According to DFT-PBEsol, MnHI [P63/mmc] has a magnetic moment of 1.64 μB per atom.
At the vdW-DF level, a freestanding sheet of MnCdCl4 (manganese cadmium chloride) shows a magnetic moment of 0.83 μB per atom.
At the DFT-HSE06 level, CdCl2-type NiCl2 [R-3m] shows a magnetic moment of 0.67 μB per atom.
At the vdW-DF-cx level, intermetallic Fe3Co2Ni [P-3m1] shows a magnetic moment of 2.07 μB per atom.
At the DFT-PBE level, Hf3Ni4Ge4 [Immm] shows a magnetic moment of 0.00 μB per atom.
At the DFT (LDA) level, intermetallic IrCo [R-3m] shows a magnetic moment of 0.00 μB per atom.
At the DFT-PBEsol level, BaCaRu2O6 (barium calcium ruthenium oxide) [I-42m] shows a magnetic moment of 0.32 μB per atom.
According to DFT (LDA), Fe3AlH (iron aluminum hydride) [Pm-3m] (uniaxially strained by -2.4% along [110]) has a magnetic moment of 1.17 μB per atom.